{"formula": "monoclinic gallium oxide", "case": "nickel substitutional on gallium (NiGa), energetically preferred configuration in each charge state", "xc": "hybrid DFT (HSE06)", "remark": "not checked against measurements", "relaxation volume for q = -1, EF at the VBM [Å^3]": 2.6, "ΔV_rel (q = -1, EF = EC) [Å^3]": -4.8}
{"formula": "aniline adsorbed on θ-TaN(0001), with a full layer of NH in the places of the next N", "case": "adsorbed as the whole molecule, 1.12 per square nanometre", "xc": "r2SCAN+rVV10", "remark": "an idealized termination", "E_def(surface) [eV]": 0.02, "adsorbate preparation energy [eV]": 0.00, "interaction energy of the deformed adsorbate and surface [eV]": -0.64, "nonlocal dispersion contribution to the adsorption energy [eV]": -0.43}
{"formula": "RuAl", "sg": "Pm-3m", "case": "Au on Ru's site", "xc": "DFT (r2SCAN)", "Bader charge on Au [e]": -1.76, "magnetic moment on the Au atom [μB]": 0.0, "Ω_rel [Å^3]": 3.3, "d_min(Au-Al) [Å]": 2.68, "d_min(Au-Ru) [Å]": 2.95}
{"formula": "ruthenium monosilicide (RuSi)", "sg": "Pm-3m", "case": "aluminum substitutional on ruthenium (AlRu)", "xc": "DFT (PBEsol)", "remark": "not checked against measurements", "defect formation energy relative to the lowest-energy Al site at the Ru-rich limit where a native defect becomes spontaneous [eV]": 3.82, "defect formation energy relative to the lowest-energy Al site at the Si-rich limit where a native defect becomes spontaneous [eV]": 0.71, "defect formation energy relative to the lowest-energy Al site, with chemical potentials halfway between their extremes [eV]": 2.27}
{"formula": "rutile TiO2", "case": "(001) film at +2% biaxial strain, space group I-4", "xc": "r2SCAN+rVV10", "remark": "not checked against measurements; its symmetry isn't settled", "relative contribution of O orbitals to the VB edge": 0.95, "relative contribution of Ti orbitals to the VB edge": 0.05, "fraction of Ti character at the bottom of the conduction band": 0.96}
{"formula": "zinc-blende Ge₀.₅Si₀.₅", "case": "cadmium substitutional on germanium (CdGe), Δμi = 0 for all elements, relative to the elemental phases", "xc": "rev-vdW-DF2 with HSE06 band edges", "remark": "not checked against measurements", "formation energy ΔEf with the Fermi level at the center of the bandgap [eV]": 2.15, "energetically most favorable charge state, Fermi level halfway between VBM and CBM [e]": -1}
{"formula": "Sn on In's site near the interface of amorphous HfO2 on amorphous In2O3", "case": "3.0 Å into the amorphous In2O3 from interface 1", "xc": "DFT (r2SCAN)", "remark": "one site in one model; a metastable level in HSE06; the glass itself may hold the carrier; includes a wider rearrangement of the stack; the same calculation in HSE06 missed its lab check", "thermodynamic charge-state transition energy (+3/+2) measured from the valence band top of amorphous In₂O₃ [eV]": 0.93}
{"formula": "gas-phase dissociation GaMe(O2CH) → GaMe + O2CH", "xc": "PBE0-D3(BJ)//ωB97X-D3(BJ)", "remark": "not checked against measurements", "BDE(0 K) [eV]": 3.09}
{"formula": "SiCl₂N(CH₃)₂* dissociation to N(CH₃)₂* and SiCl₂* on the silicon-terminated hexagonal MoSi₂(10-11) surface", "xc": "harmonic transition-state theory on optB88-vdW//rev-vdW-DF2", "remark": "the same calculation in rev-vdW-DF2 missed its lab check on barriers; no saddle was found on the path", "decadic logarithm of the forward rate coefficient in s⁻¹ at 200 °C": 9.8, "decadic logarithm of the forward rate coefficient in s⁻¹ at 300 °C": 10.6, "decadic logarithm of the forward rate coefficient in s⁻¹ at 400 °C": 11.2, "lg(k_rev/s⁻¹) at 300 °C, site-normalised, unit coverages": 8.1}
{"formula": "(La, Nb) co-doped monoclinic HfO₂ (P21/c) with 6.25% La and 6.25% Nb on the cation sites", "case": "zero stress, one Hf₂₈La₂Nb₂O₆₄ special quasirandom structure (SQS)", "xc": "hybrid DFT (HSE06)", "remark": "not checked against measurements", "calculated VBM–CBM gap (counting any defect levels) [eV]": 4.6}
{"formula": "reaction Rh(MeCp)(chd)* → Rh(cyclo[C(CH2)CHCHCHCH])(chd)* + H* on Rh(111)", "case": "chd: 1,3-cyclohexadiene", "xc": "RPBE//rev-vdW-DF2", "transition-state level on the energy profile, with the gas-phase reactant as zero [eV]": 1.04}
{"formula": "amorphous In-Ga-O with In:Ga = 1:1", "case": "O atom (neighbours In at 2.09 Å (which has 5 O), In at 2.09 Å (5 O), In at 2.15 Å (6 O); 2.42 Å from the defect) at an O vacancy (charge +2; the missing O was bonded to 3 In and 1 Ga; nearest metals Ga at 2.0 Å, In at 2.3 Å, In at 2.5 Å, In at 2.7 Å and In at 3.3 Å)", "xc": "LAK with a full core hole on r2SCAN geometries", "remark": "such values missed their lab check; a learned potential made the glass", "shift in the O K-edge absorption threshold with respect to the same atom without the defect [eV]": -0.30, "shift of the intensity-weighted mean energy of the O K-edge absorption vs. the same atom with the defect absent [eV]": -0.21}
{"formula": "amorphous Ga-Zn-O with Ga:Zn = 5:1", "case": "O atom (bonded to 3 Ga; 2.94 Å from the defect) at interstitial H (charge -1; as H on metal; nearest metals Ga at 1.6 Å, Ga at 2.1 Å, Ga at 3.0 Å, Ga at 3.1 Å and Zn at 3.3 Å)", "xc": "DFT (r2SCAN)", "remark": "not checked against measurements; a learned potential made the glass; usually not the lowest form at this charge; includes a lasting rearrangement of the glass; without the cell's charged background, about 0.2 eV higher per unit of positive charge; with the core hole its sign may differ", "initial-state O 1s binding energy relative to the average for oxygen in the defect-free film [eV]": -0.01, "change in the atom's initial-state O 1s binding energy on introducing the defect [eV]": 0.04}
{"formula": "gas-phase reaction WBr4 + SiH4 → WHBr3 + SiH3Br", "xc": "ωB97M(2)//PBE0-D3(BJ)", "remark": "not checked against measurements; oxidative addition wasn't searched", "single-step enthalpy of the transition state relative to separated reactants at 298 K [kJ mol⁻¹]": 76.9}
{"formula": "the gas-phase ion-pair formation e⁻ + SbHCl2 → SbHCl⁺ + Cl⁻ + e⁻", "xc": "PBE0-D3(BJ)//ωB97X-D3(BJ)", "remark": "not checked against measurements", "thermochemical reaction threshold ΔE(0 K) [eV]": 8.28}
{"formula": "amorphous In-Zn-O with In:Zn = 1:1", "case": "O atom (neighbours Zn at 1.95 Å (which has 4 O), Zn at 2.04 Å (4 O), In at 2.21 Å (5 O), In at 2.23 Å (6 O)), undefected host, quenched structure no. 3, broadening width 1 eV, energies corrected to reproduce the experimental peak in ZnO", "xc": "r2SCAN with half a core hole", "remark": "not checked against measurements; a learned potential made the glass", "oxygen K-edge photoabsorption cross section at peak 1 of 3 [Mb]": 1.07, "σ_abs at O K-edge peak 2 of 3 [Mb]": 1.04, "σ_abs at the 3rd of 3 O K-edge peaks [Mb]": 0.47}
{"formula": "SiO₂/Si₀.₇₅Ge₀.₂₅(001) strained to Si", "case": "Si dangling bond (backed by two Si and one Ge, a model of the Pb1 centre) near the interface, 1.0 Å into the Si0.75Ge0.25 from interface 1, total charge -1, reaction: Si-H + H in a bond of the channel → bare Si + H2", "xc": "DFT (r2SCAN)", "remark": "one path at one site in one model; the bonds that change differ from those named; the reactants have a lower arrangement; the products have a lower arrangement; the same calculation in HSE06 missed its lab check", "energy difference between final and initial states, E_f − Ei [eV]": 0.15}
{"formula": "process TaO₂Cl(g) + e⁻ → TaOCl(g) + O⁺(g) + 2e⁻", "xc": "ωB97M-V//ωB97X-D3(BJ)", "remark": "not checked against measurements; a ground state's spin is unsure; spin-contaminated; lacks the spin-orbit correction", "thermochemical reaction threshold ΔE(0 K) [eV]": 20.65}
{"formula": "CH3C(CH2)O adsorbed on Cu(111)", "xc": "rev-vdW-DF2", "shortest C–Cu bond length between adsorbate and surface [Å]": 2.20, "shortest O–Cu bond length between adsorbate and surface [Å]": 2.11, "longest intra-adsorbate C-H bond length [Å]": 1.10, "maximum C–C bond distance in the adsorbate [Å]": 1.50, "intramolecular C–O bond length of the adsorbed species [Å]": 1.31}
{"formula": "gaseous TiCp(OMe)3", "case": "name: (cyclopentadienyl)trimethoxotitanium", "xc": "B2GP-PLYP-D3(BJ)//ωB97X-D3(BJ)", "remark": "not checked against measurements", "first vertical ionization energy [eV]": 8.55, "adiabatic ionization energy [eV]": 7.88, "adiabatic EA [eV]": 0.29, "anion vertical electron detachment energy (VEDE) [eV]": 0.91}
{"formula": "4H-silicon carbide", "case": "vacancy–nitrogen complex (VC–NC), 4H polytype, charge 0, spin 1/2, on the hexagonal site of C and the quasi-cubic site of C, about Cs symmetry, nucleus: C with 4 Si at 1.87 to 1.90 Å, 1.88 Å from the atom with the most spin, mean of 2 alike", "xc": "hybrid DFT (HSE06)", "smallest-magnitude principal value of the ¹³C hyperfine tensor [MHz]": 15.7, "middle principal component of the carbon-13 HFC tensor (ordered by magnitude) [MHz]": 15.9, "principal ¹³C hyperfine coupling constant of largest magnitude [MHz]": 37.5, "core-polarization correction to the ¹³C Fermi-contact hyperfine coupling [MHz]": -7.66}
{"formula": "amorphous oxide with a metal composition of In:Ga:Zn = 2:1:1", "case": "In atom (neighbours O at 2.13, 2.16, 2.28, 2.29 and 2.39 Å; nearest metal Ga at 3.21 Å; 1.94 Å from the defect) with the most spin in its sphere at an O vacancy (charge +1; the missing O was bonded to 3 In and 1 Ga; nearest metals In at 1.9 Å, In at 2.0 Å, Ga at 2.4 Å, In at 2.8 Å and Zn at 3.3 Å)", "xc": "LAK on r2SCAN geometries", "remark": "a learned potential made the glass; it may ionize in a larger cell; this form is never the stable one in HSE06", "Ns↑ − Ns↓ in the atom's PAW sphere [electrons]": 0.138, "spin-up minus spin-down p occupancy of the atom's PAW sphere [electrons]": 0.067, "local d spin magnetization in the PAW sphere [electrons]": -0.001}
{"formula": "neutral Kr atom interacting with a neutral In atom in vacuum", "case": "lowest state identified, atoms colliding head-on, vs. initial relative kinetic energy", "xc": "scalar-relativistic LDA", "remark": "not checked against measurements", "r_min at 1000 eV [Å]": 0.674, "r_min at 3000 eV [Å]": 0.4753}
{"formula": "hcp Ru(0001) / Ti-terminated Mn5Si3-type Ti5Si3(10-10) junction", "case": "bottom-to-top order, 17:3 surface-cell match, maximum strain 2.5%, 13° twist between close-packed rows of successive crystals", "xc": "r2SCAN + Landauer transport", "remark": "this method missed its lab check on sharp joins of pure metals; an idealized interface", "specific resistance (resistance × area) [fΩ m²]": 2.71, "mean electron reflectance for upward incidence from the lower Ru [%]": 87.3, "R̄ (incident from the upper Ti₅Si₃) [%]": 27.9, "Landauer conductance per unit cross-sectional area [×10¹⁵ S/m²]": 0.2124}
{"formula": "undercoordinated O with one Hf neighbor near the interface of amorphous HfO₂ on monolayer WSe₂", "case": "1.2 Å into the amorphous HfO2 from interface 1, total charge 0, reaction: O-H + H′2 → O-H′ + HH′", "xc": "RPBE", "remark": "one path at one site in one model; not checked against measurements", "initial state (IS) energy with the noninteracting neutral passivated defect and H₂ gas molecule as the reference [eV]": 0.37, "energy of the final configuration relative to an isolated uncharged passivated centre and one H₂ molecule in vacuum [eV]": 0.37}
{"formula": "neutral Cs atom interacting with a neutral Pt atom in vacuum", "case": "lowest state identified, atoms colliding head-on, vs. initial relative kinetic energy", "xc": "scalar-relativistic CCSD(T)", "remark": "not checked against measurements", "r_min at 300 eV [Å]": 1.033, "r_min at 3000 eV [Å]": 0.571}
{"formula": "clean TiN (100) facet", "case": "reaction MoO2Br2 → MoO2Br* + Br* at a full inhibitor layer of acetylacetone (enol) (bound by Hacac → C5H7O2* + ½ H2; 3.4 per nm²), less one molecule per cell,, supercell area of 1.78 nm²", "xc": "rev-vdW-DF2//r2SCAN+rVV10", "remark": "not checked against measurements", "ΔE_rxn (separated reactants → adsorbed products) [eV]": -3.92}
{"formula": "amorphous In-Zn oxide (In:Zn = 2:1)", "case": "In atom (bonded to 6 O; 2.82 Å from the defect) at interstitial H (charge -1; as a hydroxyl; nearest metals Zn at 2.6 Å, In at 2.7 Å, In at 2.8 Å, Zn at 2.9 Å and In at 3.1 Å)", "xc": "DFT (r2SCAN)", "remark": "not checked against measurements; a learned potential made the glass; it may ionize in a larger cell; metals trap two of the electrons, and in HSE06 such forms are almost never as stable as charge +1; without the cell's charged background, about 0.2 eV higher per unit of positive charge; with the core hole its sign may differ", "initial-state In 1s binding energy relative to the average for indium in the defect-free film [eV]": -0.03, "change in the atom's initial-state In 1s binding energy on introducing the defect [eV]": 0.01}
{"formula": "GaAs (F-43m) with Se on 6.25% of the As sites (1.4×10²¹ cm⁻³)", "case": "periodic array of neutral dopants, at the undoped r2SCAN lattice, no spin-orbit coupling", "xc": "DFT (r2SCAN)", "remark": "the same calculation in HSE06 missed its lab check", "calculated doping-induced band gap change between the host-like band edges [eV]": -0.036}
{"formula": "hydroxylated monoclinic ZrO₂(-111) surface (4.5 bridging OH/nm²)", "case": "surface O atom (bonded to 2 Zr, and to Hf of the adsorbate; 0.3 Å below the adsorbate-free surface's top heavy atom) beside the adsorbed product of the step O-H* + HfCl4 → O-HfCl3* + HCl, adsorption density 0.75 nm⁻²", "xc": "r2SCAN+rVV10", "remark": "the product may have lower forms", "distance from O to its nearest bonded Zr neighbour [Å]": 2.14, "longest O–Zr bond [Å]": 2.28, "O–Hf bond length to the adsorbate [Å]": 2.00}
{"formula": "amorphous Ta2O5 with 4.7 OH per nm²", "case": "RuO4 adsorbed, 1.27 nm² cell, gas at 10 Pa", "xc": "transition-state theory on rev-vdW-DF2//r2SCAN+rVV10", "remark": "not checked against measurements; one patch of a glass that a learned potential made; the slab has a lower form", "log10 of the equilibrium fractional coverage by the intact molecule at 250 °C, ignoring reactions": -7.5}
{"formula": "Hf₀.₂₅Zr₀.₇₅O₂ in the orthorhombic Pbcn structure", "case": "zero stress, one Zr₂₄Hf₈O₆₄ special quasirandom structure (SQS)", "xc": "DFT (PBEsol)", "smallest of the three pseudocubic lattice parameters [Å]": 4.966, "second-longest pseudocubic lattice parameter [Å]": 5.197, "longest pseudocubic lattice constant [Å]": 5.683}